HSE06@PBE gives Ge3Si3N8 [R-3m] (+3.6% uniaxial strain along [1-100]) a calculated direct gap E_g,dir of 2.666 eV.